First-principles data

r2SCAN predicts that the γ-line for a rigid shift of 1/6[11-2] on the (111) plane of cubic aluminium antimonide [F-43m] (glide set, ε_⊥ = −3% (tension positive), work against the corresponding fixed normal stress included) has a slip vector magnitude of 2.522 angstrom.
r2SCAN predicts that slip by 1/2[11-1] on (112) in RuAl [Pm-3m] has a slip vector magnitude of 2.584 angstrom.